According to PBEsol, Mg6CdAl in P4/mmm (keeping the Mg6InAl lattice) has a density of states within about 0.2 eV of the Fermi energy of 0.403 states/eV per atom.